Simulation summary

Formula, System, Theory, Remark, "Segregation energy at the most stable site, relative to the most stable site in bulk Mo (negative = bound) [eV]"
bcc Mo Σ9 (221)[1-10] symmetrical tilt grain boundary containing Ru, 1.12 solute atoms/nm², PBEsol, the same calculation in r2SCAN missed its lab check, -1.34